Computed values

compound	system	functional	remark	O 1s binding energy shift without final-state effects, relative to the O average in the defect-free film [eV]	change in the atom's initial-state O 1s binding energy on introducing the defect [eV]
amorphous InGaZnO4 of low density (5.53 g/cm³)	O atom (bonded to 1 In, 1 Ga and 2 Zn; 3.02 Å from the defect) at an O vacancy with one H 2.2 Å away (charge -1; as H on metal; the missing O was bonded to 2 In and 1 Ga; the metals nearest to the vacant site are In at 1.4 Å, In at 1.9 Å, Ga at 2.9 Å, Zn at 3.0 Å and Ga at 3.1 Å)	r2SCAN meta-GGA	not checked against measurements; a learned potential made the glass; it may ionize in a larger cell; metals trap two of the electrons, and in HSE06 such forms are almost never as stable as charge +1; without the cell's charged background, about 0.2 eV higher per unit of positive charge; with the core hole its sign may differ	-0.41	-0.34
non-crystalline In–Ga–Zn oxide with [In]:[Ga]:[Zn] = 2:1:3	O atom (bonded to 4 Zn; 3.41 Å from the defect) at an O vacancy (charge 0; the missing O was bonded to 2 In and 1 Zn; nearest metals In at 1.7 Å, In at 2.2 Å, Zn at 2.4 Å, In at 3.0 Å and In at 3.1 Å)	r2SCAN meta-GGA	not checked against measurements; a learned potential made the glass; with the core hole its sign may differ	-0.39	0.12
non-crystalline Ga2O3	O atom (bonded to 3 Ga; to 4 Ga without the defect; 3.41 Å from the defect) at interstitial H (charge -1; as a hydroxyl; nearest metals Ga at 2.5 Å, Ga at 2.5 Å, Ga at 2.7 Å, Ga at 2.9 Å and Ga at 3.1 Å)	r2SCAN meta-GGA	not checked against measurements; a learned potential made the glass; metals trap two of the electrons; without the cell's charged background, about 0.2 eV higher per unit of positive charge; with the core hole its sign may differ	0.46	0.35
non-crystalline Ga-Zn oxide of metal composition Ga:Zn = 2:1	O atom (bonded to 2 Ga and 1 Zn; 2.05 Å from the defect) at an O vacancy (charge +2; the missing O was bonded to 2 Ga and 1 Zn; nearest metals Ga at 1.8 Å, Zn at 2.3 Å, Ga at 2.4 Å, Ga at 3.1 Å and Ga at 3.1 Å)	r2SCAN meta-GGA	not checked against measurements; a learned potential made the glass; without the cell's charged background, about 0.2 eV higher per unit of positive charge; with the core hole its sign may differ	0.44	0.59
non-crystalline In-Zn oxide of metal composition In:Zn = 2:1	O atom (bonded to 4 In; to 3 In without the defect; 2.80 Å from the defect) at an O vacancy with one H 2.8 Å away (charge -1; as H on metal; the missing O was bonded to 3 In; the metals nearest to the vacant site are In at 1.4 Å, Zn at 2.0 Å, Zn at 2.4 Å, In at 2.5 Å and Zn at 3.2 Å)	r2SCAN meta-GGA	not checked against measurements; a learned potential made the glass; the structure isn't a minimum in HSE06; it may ionize in a larger cell; metals trap two of the electrons, and in HSE06 such forms are almost never as stable as charge +1; without the cell's charged background, about 0.2 eV higher per unit of positive charge; with the core hole its sign may differ	-0.45	-0.25
non-crystalline In–Ga–Zn oxide with [In]:[Ga]:[Zn] = 1:2:1	O atom (bonded to 1 In and 2 Ga; 2.53 Å from the defect) at an O vacancy holding one H (charge -1; as H on metal; the missing O was bonded to 1 In and 2 Ga; nearest metals Ga at 1.9 Å, Ga at 1.9 Å, Zn at 3.0 Å, Ga at 3.1 Å and Ga at 3.2 Å)	r2SCAN meta-GGA	not checked against measurements; a learned potential made the glass; it may ionize in a larger cell; metals trap two of the electrons, and in HSE06 such forms are almost never as stable as charge +1; includes a lasting rearrangement of the glass; without the cell's charged background, about 0.2 eV higher per unit of positive charge; with the core hole its sign may differ	-0.10	0.29
non-crystalline In-Ga oxide of metal composition In:Ga = 3:1	O atom (bonded to 4 In; 3.24 Å from the defect) at an O vacancy with one H 2.3 Å away (charge -1; as H on metal; the missing O was bonded to 3 In; the metals nearest to the vacant site are In at 1.3 Å, In at 2.0 Å, In at 2.5 Å, In at 3.7 Å and In at 3.8 Å)	r2SCAN meta-GGA	not checked against measurements; a learned potential made the glass; the structure isn't a minimum in HSE06; it may ionize in a larger cell; metals trap two of the electrons, and in HSE06 such forms are almost never as stable as charge +1; without the cell's charged background, about 0.2 eV higher per unit of positive charge; with the core hole its sign may differ	0.11	-0.03
non-crystalline In–Ga–Zn oxide with [In]:[Ga]:[Zn] = 1:1:2	O atom (bonded to 1 Ga and 2 Zn; 2.91 Å from the defect) at two interstitial H from a split H2 (charge 0; as one H on metal and a hydroxyl; the metals nearest to either H are Zn at 1.6 Å, Zn at 2.5 Å, In at 2.6 Å, In at 2.6 Å and In at 2.8 Å)	r2SCAN meta-GGA	not checked against measurements; a learned potential made the glass; with the core hole its sign may differ	-0.32	-0.50
amorphous In-Ga oxide (In:Ga = 1:5)	O atom (bonded to 3 Ga; 3.15 Å from the defect) at an O vacancy with two H 3.9 and 4.1 Å away (charge 0; as two H on metals; the missing O was bonded to 3 Ga; the metals nearest to the vacant site are Ga at 2.1 Å, Ga at 2.1 Å, Ga at 2.8 Å, Ga at 2.9 Å and Ga at 2.9 Å)	r2SCAN meta-GGA	not checked against measurements; a learned potential made the glass; includes a lasting rearrangement of the glass; with the core hole its sign may differ	-0.16	-0.27
non-crystalline In-Ga oxide of metal composition In:Ga = 2:1	O atom (bonded to 3 In and 1 Ga; 2.82 Å from the defect) at an O vacancy holding one H (charge -1; as H on metal; the missing O was bonded to 2 In and 1 Ga; nearest metals In at 1.9 Å, In at 2.0 Å, Ga at 2.8 Å, In at 3.4 Å and In at 3.4 Å)	r2SCAN meta-GGA	not checked against measurements; a learned potential made the glass; it may ionize in a larger cell; metals trap two of the electrons, and in HSE06 such forms are almost never as stable as charge +1; includes a lasting rearrangement of the glass; without the cell's charged background, about 0.2 eV higher per unit of positive charge; with the core hole its sign may differ	0.02	-0.56
non-crystalline In–Ga–Zn oxide with [In]:[Ga]:[Zn] = 2:3:1	O atom (bonded to 3 In and 1 Zn; 3.18 Å from the defect) at interstitial H (charge +1; as a hydroxyl; nearest metals Ga at 2.5 Å, Zn at 2.6 Å, Zn at 2.8 Å, In at 2.9 Å and In at 2.9 Å)	r2SCAN meta-GGA	not checked against measurements; a learned potential made the glass; without the cell's charged background, about 0.2 eV higher per unit of positive charge; with the core hole its sign may differ	0.26	0.20
non-crystalline In–Ga–Zn oxide with [In]:[Ga]:[Zn] = 1:4:1	O atom (bonded to 2 In and 1 Ga; to 2 In, 1 Ga and 1 Zn without the defect; 2.88 Å from the defect) at interstitial H (charge -1; as a hydroxyl; nearest metals Ga at 2.5 Å, Ga at 2.5 Å, Ga at 2.7 Å, Ga at 2.9 Å and Zn at 2.9 Å)	r2SCAN meta-GGA	not checked against measurements; a learned potential made the glass; metals trap two of the electrons, and in HSE06 such forms are almost never as stable as charge +1; includes a lasting rearrangement of the glass; without the cell's charged background, about 0.2 eV higher per unit of positive charge; with the core hole its sign may differ	-0.85	-0.68